Calculations on rhombohedral In5P2AsSb2 (R3m) with MACE-MPA-0 (machine-learned potential) yield a volume of 30.8 Å3/atom.
With HSE, we obtain for monoclinic Sn2Ge3S2Te3 (Cm) (uniaxial strain ∥ [100]: -1%) (remark: doubtful: two programs disagree under PBEsol) a maximum first-shell bond length around germanium of 3.282 Å.
With r2SCAN-L, we obtain for orthorhombic titanium vanadium tungsten silicide (TiVWSi6) (Fmm2) a density of states within about 0.2 eV of the Fermi energy of 0.298 states/eV per atom.
Calculations on Y6Al2CrN3 (C2/m) with HSEsol (remark: not the ground state) yield a magnetic moment of 0.41 μB/atom.
With r²SCAN, we obtain for thortveitite-type scandium digermanate a unit-cell parameter a of 6.567 Å, a cell parameter along the b axis of 8.701 Å, a c lattice constant of 4.921 Å, a ρ of 4.203 g/cm^3, an avg. NN distance r_NN of 1.804 Å and a β (conventional cell) of 102.7 °.
With r2SCAN-L, we obtain for trigonal Cd5ZnSe4Te2 (P3m1) a volume of 30.2 Å3/atom.
Calculations on tetragonal intermetallic SrIrPdGa2 (I-4m2) with DFT-LDA yield a formation energy per atom of -0.66 eV/atom.
Calculations on rhombohedral silver titanium fluoride (Ag3TiF7) (R3m) (uniaxial strain ∥ [11-20]: +2%) with HSE12s yield a calculated E_g of 3.80 eV.